Computed values

At the DFT (r2SCAN) level, MgGa2Al2 (space group I4/mmm) shows a formation energy per atom of -0.04 eV per atom. According to DFT (r2SCAN), tetragonal NiPd2RuGe2 (space group No. 137) has a formation energy per atom of -0.30 eV per atom. At the mBEEF level, orthorhombic Ge5Si3C2 (space group No. 44) (remark: doubtful: it includes the strain energy of another functional's geometry) shows a formation energy per atom of 0.38 eV per atom. According to DFT-PBEsol, tetragonal Ga2In6Ba (space group No. 123) has a formation energy per atom of -0.19 eV per atom. According to hybrid DFT (HSE06), tetragonal InLaMgSr (space group No. 99) (remark: doubtful: it includes the strain energy of another functional's geometry) has a formation energy per atom of -0.33 eV per atom. According to hybrid DFT (HSE06), hexagonal Rh3ZrGe2 (space group No. 194) (remark: doubtful: it includes the strain energy of another functional's geometry) has a formation energy per atom of -1.00 eV per atom. At the PET-OMAD-S (machine-learned potential) level, Sc8Bi3SbS4 (space group Fmm2) shows a formation energy per atom of -1.31 eV per atom. At the MACE-MPA-0 (machine-learned potential) level, rhombohedral Al5CuCo (space group No. 160) shows a formation energy per atom of -0.13 eV per atom.